Calculated properties

vapor-phase elimination of atomic O from COI₂ to give CI₂ | CCSD(T)//ωB97X-D3(BJ) (remark: not checked against measurements) | bond strength (BDE, 0 K): 7.22 eV
gas-phase dissociation In(CH2SiMe3)Cl2 → InCl2 + CH2SiMe3 | PBE0-D3(BJ)//ωB97X-D3(BJ) (remark: not checked against measurements) | bond strength (BDE, 0 K): 2.66 eV
the gas-phase dissociation Ga(OiPr)2 → Ga(OiPr) + OiPr | ωB97M-V//ωB97X-D3(BJ) (remark: not checked against measurements) | bond strength (BDE, 0 K): 1.51 eV
gas-phase dissociation tBuCl → CH3CClCH3 + CH3, parent molecule: tert-butyl chloride | r2SCAN-D4//ωB97X-D3(BJ) (remark: not checked against measurements) | bond strength (BDE, 0 K): 3.25 eV
the gas-phase dissociation Ru(CO)(PH3) → Ru(CO) + PH3 | CCSD(T)//ωB97X-D3(BJ) (remark: not checked against measurements; a ground state's spin is unsure) | bond strength (BDE, 0 K): 1.28 eV
vapor-phase SnH₂(PH₃) splitting into neutral SnH₂ and PH₃ fragments | r2SCAN-D4//ωB97X-D3(BJ) (remark: not checked against measurements) | bond strength (BDE, 0 K): 0.74 eV
vapor-phase elimination of atomic F from CoF₂Cl to give CoFCl | ωB97M-V//ωB97X-D3(BJ) (remark: not checked against measurements) | bond strength (BDE, 0 K): 2.86 eV
the gas-phase dissociation MgH2 → MgH + H | B2GP-PLYP-D3(BJ)//ωB97X-D3(BJ) (remark: not checked against measurements) | bond strength (BDE, 0 K): 2.87 eV